Q: What does DFT-PBEsol give for CoCu11 intermetallic (No. 12)?
A: The near-Fermi-level density of states (DOS, window half-width ≈ 0.4 eV) is 0.519 states/eV per atom, the spin polarization ratio near the Fermi energy is -35.98 % and the maximum spin magnetic moment on a single atom is 1.249 Bohr magnetons.

Q: What does DFT (LDA) give for ordered VSe1.75S0.25 (No. 156) (spins ferromagnetic)?
A: The near-Fermi-level density of states (DOS, window half-width ≈ 0.4 eV) is 0.722 states/eV per atom, the spin polarization ratio near the Fermi energy is 13.18 % and the maximum spin magnetic moment on a single atom is 0.782 Bohr magnetons.

Q: What does HISS give for Ru4Co2NiAl7 intermetallic (No. 12)?
A: The near-Fermi-level density of states (DOS, window half-width ≈ 0.4 eV) is 0.198 states/eV per atom.

Task: estimate the r²SCAN+D3(BJ) result for C4N5Te3 (P-1) (at 4.5 GPa).
Answer: near-Fermi-level density of states (DOS, window half-width ≈ 0.4 eV) 0.176 states/eV per atom

Q: What does optB86b-vdW give for cobalt platinum nickel silicide (CoPtNi2Si4) (No. 38) (Amm2 order with 50% unlike pairs)?
A: The near-Fermi-level density of states (DOS, window half-width ≈ 0.4 eV) is 0.368 states/eV per atom.

Q: What does DFT (LDA) give for AlBNSb (No. 156) (at 6 GPa)?
A: The near-Fermi-level density of states (DOS, window half-width ≈ 0.4 eV) is 0.157 states/eV per atom.

Task: estimate the DFT-PBEsol result for Mn2Ga3 intermetallic (No. 164) (no spin).
Answer: near-Fermi-level density of states (DOS, window half-width ≈ 0.4 eV) 1.226 states/eV per atom and energy referenced to the solution from a ferromagnetic initial guess 185.2 meV per Mn atom

Q: What does DFT-PBEsol give for AgNi8In3 (R3m) (+1.5% biaxial strain in the (10-10) plane)?
A: The near-Fermi-level density of states (DOS, window half-width ≈ 0.4 eV) is 1.112 states/eV per atom, the ΔE vs. the undeformed cell is 3.503 meV atom⁻¹ and the mean in-plane stress σ∥ (positive = tensile) is 2.835 GPa.

Task: estimate the HISS result for iron cobalt silicide (FeCoSi) (No. 62).
Answer: near-Fermi-level density of states (DOS, window half-width ≈ 0.4 eV) 0.240 states/eV per atom, spin polarization ratio near the Fermi energy -27.31 % and maximum spin magnetic moment on a single atom 2.916 Bohr magnetons

Task: estimate the r²SCAN+SOC result for Ni8AuInSn2 intermetallic (No. 156) (at 4 GPa).
Answer: near-Fermi-level density of states (DOS, window half-width ≈ 0.4 eV) 0.784 states/eV per atom

Q: What does DFT (r2SCAN) give for ordered Hf2.5Ti1.5Mo3 (No. 6)?
A: The near-Fermi-level density of states (DOS, window half-width ≈ 0.4 eV) is 1.194 states/eV per atom.

Task: estimate the hybrid DFT (HSE06) result for VAu2 intermetallic (No. 63) (+3.6% biaxial strain in the (010) plane).
Answer: near-Fermi-level density of states (DOS, window half-width ≈ 0.4 eV) 0.339 states/eV per atom

Q: What does DFT-PBEsol give for Y5ScIr3Pd3 (Imm2)?
A: The near-Fermi-level density of states (DOS, window half-width ≈ 0.4 eV) is 0.504 states/eV per atom, the isotropic shear modulus μ (Hill approximation) is 40.74 GPa, the modulus of elasticity (Hill average) is 110.3 GPa, the Voigt-Reuss-Hill Poisson ratio ν_VRH is 0.353, the longitudinal sound velocity vl (polycrystalline) is 4.269 km/s and the aggregate shear-wave velocity VS is 2.033 km/s.

Task: estimate the OFR2 result for Y2SbTe (Fd-3m).
Answer: near-Fermi-level density of states (DOS, window half-width ≈ 0.4 eV) 0.413 states/eV per atom

Q: What does DFT (r2SCAN) give for MgPt2 intermetallic (No. 62)?
A: The near-Fermi-level density of states (DOS, window half-width ≈ 0.4 eV) is 0.407 states/eV per atom.

Q: What does DFT (r2SCAN) give for vanadium molybdenum carbide (V3MoC4) (No. 74)?
A: The near-Fermi-level density of states (DOS, window half-width ≈ 0.4 eV) is 0.556 states/eV per atom and the ΔE vs. P4/mmm order is -5.990 meV atom⁻¹.

Task: estimate the DFT (r2SCAN) result for MgCrRh4Ga2 intermetallic (No. 123).
Answer: near-Fermi-level density of states (DOS, window half-width ≈ 0.4 eV) 0.388 states/eV per atom, isotropic shear modulus μ (Hill approximation) 97.46 GPa, modulus of elasticity (Hill average) 249.8 GPa, maximum spin magnetic moment on a single atom 2.797 Bohr magnetons, Voigt-Reuss-Hill Poisson ratio ν_VRH 0.282 and longitudinal sound velocity vl (polycrystalline) 5.806 km/s

Q: What does vdW-DF2 give for MgLaYAl intermetallic (No. 216)?
A: The near-Fermi-level density of states (DOS, window half-width ≈ 0.4 eV) is 0.790 states/eV per atom.

Task: estimate the DFT (LDA) result for LaSbS (P4/nmm) (remark: doubtful).
Answer: near-Fermi-level density of states (DOS, window half-width ≈ 0.4 eV) 0.135 states/eV per atom

Task: estimate the hybrid DFT (HSE06) result for NbW3Co8 intermetallic (No. 115).
Answer: near-Fermi-level density of states (DOS, window half-width ≈ 0.4 eV) 0.490 states/eV per atom, spin polarization ratio near the Fermi energy 1.47 % and maximum spin magnetic moment on a single atom 2.112 Bohr magnetons

Q: What does hybrid DFT (HSE06) give for Ge10SiC (Cm)?
A: The near-Fermi-level density of states (DOS, window half-width ≈ 0.4 eV) is 0.053 states/eV per atom.

Q: What does DFT (LDA) give for CeAg2In (Fm-3m)?
A: The near-Fermi-level density of states (DOS, window half-width ≈ 0.4 eV) is 2.630 states/eV per atom, the spin polarization ratio near the Fermi energy is 40.57 % and the maximum spin magnetic moment on a single atom is 0.496 Bohr magnetons.
When it is measured, the ordered moment is 0.97 μB (L2_1 (Heusler), for Ce, neutron diffraction).

Q: What does DFT (r2SCAN) give for AgPdAu2In intermetallic (No. 156) (on the lattice of CoPdAu2In)?
A: The near-Fermi-level density of states (DOS, window half-width ≈ 0.4 eV) is 0.311 states/eV per atom.

Task: estimate the DFT (r2SCAN) result for YSbS (P4/nmm).
Answer: near-Fermi-level density of states (DOS, window half-width ≈ 0.4 eV) 0.077 states/eV per atom and maximum zone-centre phonon frequency ω_max of the modelled cell 284.5 cm^-1

Task: estimate the DFT-PBEsol result for tantalum niobium carbide (Ta2NbC3) (No. 63).
Answer: near-Fermi-level density of states (DOS, window half-width ≈ 0.4 eV) 0.316 states/eV per atom

Task: estimate the DFT (r2SCAN) result for Au2Cu2SnBi intermetallic (No. 63).
Answer: near-Fermi-level density of states (DOS, window half-width ≈ 0.4 eV) 0.336 states/eV per atom

Task: estimate the hybrid DFT (HSE06) result for UIr6Ge6 (P6/mmm) (remark: not the ground state).
Answer: near-Fermi-level density of states (DOS, window half-width ≈ 0.4 eV) 0.224 states/eV per atom, spin polarization ratio near the Fermi energy -2.42 % and maximum spin magnetic moment on a single atom 1.852 Bohr magnetons

Q: What does N12 give for hafnium cobalt germanide (HfCoGe) (No. 62)?
A: The near-Fermi-level density of states (DOS, window half-width ≈ 0.4 eV) is 0.719 states/eV per atom.

Q: What does DFT-PBEsol give for NiS (Cmc21)?
A: The near-Fermi-level density of states (DOS, window half-width ≈ 0.4 eV) is 0.988 states/eV per atom.

Task: estimate the DFT-PBEsol result for copper tantalum niobium antimonide (CuTaNbSb3) (No. 24).
Answer: near-Fermi-level density of states (DOS, window half-width ≈ 0.4 eV) 0.546 states/eV per atom

Task: estimate the DFT-PBEsol result for Sc7BiO4Te8 (I4mm).
Answer: near-Fermi-level density of states (DOS, window half-width ≈ 0.4 eV) 0.196 states/eV per atom

Q: What does HSEsol give for NbPtAg3Pd intermetallic (No. 1)?
A: The near-Fermi-level density of states (DOS, window half-width ≈ 0.4 eV) is 0.482 states/eV per atom.